Simulation summary

Task: estimate the BEEF-vdW result for Ti2Ru4Ni2Al3Si (I4mm, No. 107) (remark: doubtful: it includes the strain energy of another functional's geometry).
Answer: formation energy per atom -0.67 eV atom⁻¹

Task: estimate the HSE06 result for a (001) surface slab of Sc2TaNbGe2 (~15 Å thick, outermost Sc replaced by Ti).
Answer: N(E) within ~0.2 eV of E_F 0.372 states/eV per atom, DOS spin polarization near E_F 45.27 % and largest single-site spin moment (m_max) 1.302 Bohr magnetons

Task: estimate the HSE06 result for Hf substituting for Sc (site 2 of 3) in Y2Sc3AlN6 (C2) (1 in 9).
Answer: calculated width of the largest electronic gap close to E_F 1.259 eV and calculated E_LUMO − E_HOMO 0.000 eV

Task: estimate the GGA-PBEsol result for RhAsTe (P2_1/c, No. 14).
Answer: Debye temperature from elastic wave velocities 347.2 K

Task: estimate the r2SCAN+D3(BJ) result for a neutral F interstitial defect in Ag2HgSe2 (C2/m, No. 12) (cell size N_atoms = 35).
Answer: calculated width of the largest electronic gap close to E_F 0.757 eV and calculated E_LUMO − E_HOMO 0.000 eV

Task: estimate the r²SCAN result for a neutral Si vacancy (site 3 of 5) in SiGe (Imm2, No. 44) (32-atom cell, Si-rich growth conditions).
Answer: formation energy E_f 3.25 eV

Task: estimate the r²SCAN result for Ge-site In in Sc4Ge3 (I-43d, No. 220) (site fraction 1/12).
Answer: a 8.300 Å, average distance from the dopant site to its 8 nearest neighbors 2.958 Å and per-atom volume change ΔV/V_0 1.601 %

Task: estimate the HSE06 result for the (010) surface of In2SnTeO8 (Cmmm) (7.0 Å film).
Answer: surface energy per unit area 0.44 J m-2

Q: What does LDA give for Mg3LaY2Ir3 (Amm2)?
A: The N(E) within ~0.2 eV of E_F is 0.512 states/eV per atom.

Task: estimate the GGA-PBEsol result for HfZr4C5 (I4/mmm) (remark: without LO-TO splitting).
Answer: highest optical phonon frequency at Γ 597 cm^-1

Task: estimate the r²SCAN result for the (11-20) surface of MgIr2Zn6 (R-3m, No. 166) (10.9-Å-thick slab).
Answer: E_vac − E_F 3.95 eV

Q: What does r²SCAN give for Ni-site Pd (next to 10 Ni and 2 Rh) in RhNi7 (Fm-3m, No. 225) (site fraction 1/28)?
A: The N(E) within ~0.4 eV of E_F is 1.156 states/eV per atom, the DOS spin polarization near E_F is -66.44 %, the total spin moment m_s of the cell is 24.07 Bohr magnetons and the largest single-site spin moment (m_max) is 0.904 Bohr magnetons.

Task: estimate the HSE06 result for Cu substituting for Zn in Zr3Pd3Zn2Al (Cm) (1 in 12).
Answer: N(E) within ~0.4 eV of E_F 0.521 states/eV per atom

Q: What does GGA-PBEsol give for a neutral Br vacancy in potassium calcium bromide (KCaBr3) (R-3, No. 148) (30-atom cell, chemical potentials of the pure elements)?
A: The formation energy E_f is 4.16 eV.

Q: What does HSE06 give for neutral interstitial Sn in SiSn (P2/m, No. 10) (cell size N_atoms = 24)?
A: The N(E) within ~0.4 eV of E_F is 0.289 states/eV per atom.

Task: estimate the SG4 result for ScPt2Ag (I4/mmm, No. 139).
Answer: N(E) within ~0.4 eV of E_F 0.364 states/eV per atom

Task: estimate the r²SCAN result for a neutral H interstitial defect in SrNi4SbAs2 (P4/mmm, No. 123) (cell size N_atoms = 32).
Answer: maximum atomic displacement in the host lattice 0.484 Å

Task: estimate the r²SCAN result for Ti-site Mo in TiRu2Ni2Al3 (Cm, No. 8) (site fraction 1/4).
Answer: N(E) within ~0.4 eV of E_F 0.507 states/eV per atom

Task: estimate the GGA-PBEsol result for a neutral In vacancy in Mg3ZnIn2 (P4/mmm, No. 123) (cell size N_atoms = 24).
Answer: N(E) within ~0.4 eV of E_F 0.400 states/eV per atom

Task: estimate the GGA-PBEsol result for a neutral In vacancy in Y6In2CO (Fm-3m) (30-atom cell).
Answer: N(E) within ~0.4 eV of E_F 0.641 states/eV per atom

Task: estimate the GGA-PBEsol result for In-site Sc in rock-salt indium monophosphide (site fraction 1/16).
Answer: N(E) within ~0.4 eV of E_F 0.482 states/eV per atom

Task: estimate the HSE12s result for the (010) surface of NiCu5Al6 (Cmmm) (18.5 Å film).
Answer: N(E) within ~0.2 eV of E_F 0.162 states/eV per atom

Q: What does PET-MAD-S 1.6 (machine-learned potential) give for a neutral Mg vacancy in CaMg6Y2 (P-31m, No. 162) (54-atom cell, chemical potentials of the pure elements)?
A: The formation energy E_f is 1.19 eV.

Q: What does HSE06 give for the (100) surface of Fe8Pt (I4/mmm, No. 139) (8.6-Å-thick slab)?
A: The E_vac − E_F is 3.78 eV.